First-principles data

DFT-PBEsol gives CuSnCl$_{3}$ (Pm, no. 6) a cell volume per atom of 26.6 A^3/atom.